First-principles data

| compound | symmetry | system | experiment | method | remark | result |
|---|---|---|---|---|---|---|
| trigonal ZrTi$_2$N$_3$ | P$\bar{3}$m1 | neutral Zr vacancy (VZr), simulation box of 24 atoms | - | GGA-PBE | - | average outward displacement of the defect's nearest neighbors 0.048 Å; max. displacement of host atoms 0.095 Å |
| wurtzite AlN | P63mc | O substituting for N, under +0.75% of biaxial strain in the (0001) plane, 1 in 18 | - | MACE-MPA-0 (machine-learned potential) | - | substitutional energy -1.97 eV |
| rhombohedral GaAl$_3$O$_6$ | R3 | neutral H interstitial defect (H$_{\mathrm{i}}$), simulation box of 40 atoms | - | GGA-PBEsol | - | max. displacement of host atoms 0.344 Å |
| rhombohedral AgAl | R$\bar{3}$m | - | - | PET-OMat-S (machine-learned potential) | - | atomic volume 16.9 Å³ per atom |
| In2TeSe | P3m1 | sheet, 2 layers | - | SevenNet-0+D3(BJ) (machine-learned potential) | - | cleavage energy 0.36 J/m2 |
| trigonal AuCuSn$_2$ | P$\bar{3}$m1 | - | - | GGA-PBE | - | incompressibility 73 GPa |
| trigonal MgCd$_2$PAs | P3m1 | neutral native Cd interstitial (Cd$_{\mathrm{i}}$), 30-atom host supercell, chemical potentials taken from the elemental phases | - | GGA-PBEsol | - | E$_f$ 2.13 eV |
| AuZn | P63/mmc | neutral Au vacancy, 32-atom cell | - | GGA-PBEsol | doubtful: the k-mesh, or the interpolation on it, may be too coarse | mean density of states in a window of roughly ±0.4 eV centred on E$_F$ 0.277 states/eV per atom |
| La8O8TeSSe2 | C2/m | - | - | LAK | doubtful: it includes the strain energy of another functional's geometry | ΔH$_{mix}$ relative to La$_4$O$_4$SSe (P2/m) and La$_4$O$_4$TeSe (P2/m) 11.23 meV/atom |
| rhombohedral BiSbI$_6$ | R3 | freestanding sheet, number of layers: 2 | - | HSE06@PBE | - | ionisation energy 6.54 eV |
| rhombohedral WSSe | R3m | freestanding sheet, number of layers: 3 | - | PBE+D3(BJ) | doubtful | ionisation energy 5.62 eV |
| hexagonal Ni$_6$CuAg$_2$In$_3$ | P$\bar{6}$m2 | - | - | PET-OMat-S (machine-learned potential) | - | ΔE$_f$ 0.08 eV per atom |
| monoclinic W$_6$C$_5$ | C2/m | (110) surface, d$_{slab}$ = 13.1 Å | - | GGA-PBEsol | - | mean density of states in a window of roughly ±0.2 eV centred on E$_F$ 0.391 states/eV per atom |
| Ga$_3$Te$_2$Se | - | freestanding sheet | - | DFT-LDA | doubtful: it includes the strain energy of another functional's geometry | ΔE$_{mix}$ vs. isostructural 2D GaTe and 2D GaSe 8.585 meV/atom |
| hexagonal MoSeTe | P6$_3$mc | - | - | GLLB-SC | - | harmonic mean of the directional hole effective masses 1.156 m_0 |
| monoclinic MgZn$_2$O$_3$ | Cm | - | - | SevenNet-l3i5 (machine-learned potential) | - | atomic volume 12.3 Å³ per atom |
| monoclinic copper(II) fluoride | P2$_1$/c | - | - | GGA-PBE | - | mean density of states in a window of roughly ±0.2 eV centred on E$_F$ 0.665 states/eV per atom |
| titanium monosulfide | - | (11$\bar{2}$0) slab, ~8 Å thick, outermost S replaced by Se | - | BLYP | doubtful | work function Φ 3.57 eV |
| rhombohedral InGa$_2$AlO$_6$ | R3 | - | - | MACE-MPA-0 (machine-learned potential) | - | incompressibility 186 GPa |
| rutile vanadium dioxide | - | (100) surface, d$_{slab}$ = 9.2 Å | VO2 (P21/c): work function = 4.81 eV | r²SCAN | - | work function Φ 6.04 eV |
| triclinic CaMgGe$_4$O$_{10}$ | P1 | - | - | revPBE+D3(BJ) | doubtful: it includes the strain energy of another functional's geometry | ΔH$_{mix}$ relative to CaGe$_2$O$_5$ (P$\bar{1}$) and MgGe$_2$O$_5$ (P$\bar{1}$) 18.53 meV/atom |
| GaAl4Sb5 | Imm2 | (100) surface, 6.5 Å film | - | SCAN | - | electron affinity (EA) 4.85 eV |
| Zr2Ta5C7 | P-1 | neutral C vacancy (site 1 of 4), 28-atom cell | - | GGA-PBEsol | - | mean density of states in a window of roughly ±0.4 eV centred on E$_F$ 0.298 states/eV per atom |
| hexagonal TaMoS$_4$ | P$\bar{6}$m2 | Cr on the Mo site (CrMo), +1% biaxial strain in the (0001) plane, 1/4 doping | - | PET-OMat-S (machine-learned potential) | doubtful: it includes the strain energy of another functional's geometry | substitutional energy 0.94 eV |